magnesium ruthenium gallium phosphide Mg2Ru5GaP2 [No. 127] | DFT-r2SCAN | mean imaginary part of the interband dielectric function from 800 to 2500 nm: 21
intermetallic Ag4Zn [No. 12] | DFT-r2SCAN | mean imaginary part of the interband dielectric function from 800 to 2500 nm: 19
FeRhPt [Cmcm] | DFT-r2SCAN | mean imaginary part of the interband dielectric function from 800 to 2500 nm: 57
Hf2Ni2Bi [P4/mbm] | DFT-r2SCAN | mean imaginary part of the interband dielectric function from 800 to 2500 nm: 39
Pt3IrS8 [R-3m] | r2SCAN+rVV10 | mean imaginary part of the interband dielectric function from 800 to 2500 nm: 7.7
intermetallic Ag6AuSn [No. 187] | DFT-r2SCAN | mean imaginary part of the interband dielectric function from 800 to 2500 nm: 68
intermetallic Mg2TiPd3 [No. 123] | DFT-r2SCAN | mean imaginary part of the interband dielectric function from 800 to 2500 nm: 36
silver gold antimonide Ag2Au8Sb [No. 123] | DFT-r2SCAN | mean imaginary part of the interband dielectric function from 800 to 2500 nm: 45
yttrium hafnium nickel arsenide YHfNi2As2 [No. 194] | DFT-r2SCAN | mean imaginary part of the interband dielectric function from 800 to 2500 nm: 15
Ta2MnRu [P4/mmm] | DFT-r2SCAN | mean imaginary part of the interband dielectric function from 800 to 2500 nm: 24
YHfNi2P2 [P63/mmc] | DFT-r2SCAN | mean imaginary part of the interband dielectric function from 800 to 2500 nm: 17
intermetallic FeGaAl [No. 47] | DFT-r2SCAN | mean imaginary part of the interband dielectric function from 800 to 2500 nm: 29
Y6GeAs2Te3 [No. 12] | r2SCAN+rVV10 | mean imaginary part of the interband dielectric function from 800 to 2500 nm: 1.9
intermetallic Sr2NiAgSn4 [No. 38] | DFT-r2SCAN | mean imaginary part of the interband dielectric function from 800 to 2500 nm: 22
intermetallic YPt9Al2 [No. 123] | DFT-r2SCAN | mean imaginary part of the interband dielectric function from 800 to 2500 nm: 36
ruthenium palladium phosphide Ru6PdP4 [No. 187] | DFT-r2SCAN | mean imaginary part of the interband dielectric function from 800 to 2500 nm: 46
CuSbSe3 [No. 36] | r2SCAN+rVV10 | mean imaginary part of the interband dielectric function from 800 to 2500 nm: 22
tetragonal MnFeAs [No. 129] | DFT-r2SCAN | mean imaginary part of the interband dielectric function from 800 to 2500 nm: 25
hafnium tin boride Hf6Sn2B [No. 189] | DFT-r2SCAN | mean imaginary part of the interband dielectric function from 800 to 2500 nm: 26
Fe2PtAu [Pmmm] | DFT-r2SCAN | mean imaginary part of the interband dielectric function from 800 to 2500 nm: 24
barium palladium silicide BaPd4Si4 [No. 87] | DFT-r2SCAN | mean imaginary part of the interband dielectric function from 800 to 2500 nm: 14
Ti2Ir2PdCuAl2 [P-4m2] | DFT-r2SCAN | mean imaginary part of the interband dielectric function from 800 to 2500 nm: 22
intermetallic Ba2MgIn3Al4 [No. 115] | DFT-r2SCAN | mean imaginary part of the interband dielectric function from 800 to 2500 nm: 27
intermetallic Ti5RhIr6 [No. 71] | DFT-r2SCAN | mean imaginary part of the interband dielectric function from 800 to 2500 nm: 38